{"compound": "α-cristobalite SiO2(101) with a single-silanol density of 4.9 nm⁻²", "system": "reaction O-AsCl2* + H2O → O-AsCl(OH)* + HCl (co-reactant's ligand exchange; following O-H* + AsCl3 → O-AsCl2* + HCl; the grafted As is bonded to one O of the surface), simulation box cross-sectional area: 1.63 nm2", "method": "HSE06-D3(BJ)//r2SCAN+rVV10", "computed gap of the thin slab with its surface states (before the step) [eV]": 6.10, "highest occupied level of the slab (before the step, relative to vacuum) [eV]": -8.32, "lowest unoccupied level of the slab (before the step, relative to vacuum) [eV]": -2.22, "computed gap of the thin slab with its surface states (at the transition state) [eV]": 5.16, "computed gap of the thin slab with its surface states (after the step, with any gaseous product gone) [eV]": 6.66, "highest occupied level of the slab (after the step, with any gaseous product gone, relative to vacuum) [eV]": -8.52}
{"compound": "Ge(111), with one H on each top Ge atom", "system": "etch step (*Ge)SiH(OH)2 + HF(g) + H2O(g) → *GeH + H2O(g) + SiHF(OH)2(g) (HF breaking the last Si-Ge back bond, with H2O as the proton's relay), 1.25 nm² cell", "method": "HSE06-D3(BJ)//r2SCAN+rVV10", "remark": "its k-points omit Γ, so the gap may be too wide", "computed gap of the thin slab with its surface states (before the step) [eV]": 1.82, "highest occupied level of the slab (before the step, relative to vacuum) [eV]": -5.21, "lowest unoccupied level of the slab (before the step, relative to vacuum) [eV]": -3.40, "computed gap of the thin slab with its surface states (after the step, with any gaseous product gone) [eV]": 1.82, "highest occupied level of the slab (after the step, with any gaseous product gone, relative to vacuum) [eV]": -4.87, "lowest unoccupied level of the slab (after the step, with any gaseous product gone, relative to vacuum) [eV]": -3.06}
{"compound": "amorphous Si3N4 functionalized with NH2 (4.3/nm²) and NH (4.3/nm²)", "system": "etch step (*N)3SiF + HCl(g) → (*N)2SiClF + *NH (HCl breaking the Si-N back bond), site: Si, initial bonds: F 1.60 Å, N 1.73 Å, N 1.76 Å, N 1.78 Å, bond broken: 1.73 Å, cell area: 1.16 nm²", "method": "HSE06-D3(BJ)//r2SCAN+rVV10", "remark": "one patch of a glass that a learned potential made; one site of one small amorphous model; the surface is metastable, as it has a lower form", "computed gap of the thin slab with its surface states (before the step) [eV]": 4.57, "highest occupied level of the slab (before the step, relative to vacuum) [eV]": -5.57, "lowest unoccupied level of the slab (before the step, relative to vacuum) [eV]": -1.00}